DFT results

The (010) surface of La4Au9Ga24 in C2/m was studied in DFT (PBEsol), where its work function equals 3.92 eV.
Within r2SCAN+rVV10, against HSE06's band edges, interstitial H (H(i)) in HgBe2Te3 in I-4m2 is found to have a defect's donor level, below the conduction-band bottom of 1.44 eV, a defect's acceptor level, above the valence-band top of 0.49 eV, a defect's deepest level, from the nearer band edge of 0.49 eV and a formation energy of interstitial H⁺ at the valence-band top of 1.38 eV.
Within r2SCAN+rVV10, AgGa5Se8 in P1 is found to have a calculated band gap of 1.09 eV.
Ti3C2Bi2 in R-3m was studied in DFT (r2SCAN), where its calculated band gap equals 0.00 eV.
Ti5Ta in P6/mmm was studied in DFT (PBEsol), where its net magnetic moment equals 0.00 μB/atom.
LuNiAl4 in Cmcm was studied in DFT (r2SCAN), where its net magnetic moment equals 0.00 μB/atom.
CaLaSnSbO7 in Imma was studied in DFT (r2SCAN), where its net magnetic moment equals 0.00 μB/atom.
Sr2CaTi3Si3 in P6_3/mcm was studied in DFT (r2SCAN), where its density equals 3.36 g/cm³, its energy above competing phases equals 537 meV/atom, its cohesive energy equals 3.85 eV/atom and its states at Fermi level equals 0.09 per eV per atom.
MnRuRh2GaSi in P3m1 was studied in DFT (r2SCAN), where its formation energy equals -0.67 eV/atom.
Within r2SCAN+rVV10, Sr4PdSe3 in Pm-3m is found to have a formation energy of -1.85 eV/atom.
orthorhombic GeS was studied in hybrid DFT (HSE06), where its calculated band gap equals 1.71 eV. In experiments on it, the band gap is 1.6 eV.
ordered Hg0.25Zn0.75Te in Pmn2_1 was studied in r2SCAN+rVV10, where its shear modulus equals 21 GPa and its Young's modulus equals 56 GPa.
CoScO3 perovskite was studied in DFT (r2SCAN), where its density equals 5.47 g/cm³, its energy above competing phases equals 31 meV/atom and its cohesive energy equals 6.02 eV/atom.
ThRh2Ge2 in I4/mmm was studied in hybrid DFT (HSE06), where its net magnetic moment equals 0.00 μB/atom.
CsNd2CuSe4 in Cmcm was studied in hybrid DFT (HSE06) (remark: 4f levels left out), where its calculated least direct gap equals 1.80 eV and its calculated band gap with spin-orbit coupling equals 1.67 eV.
Y2Ge3Cl in Cmcm was studied in r2SCAN+rVV10, where its bulk modulus equals 76 GPa.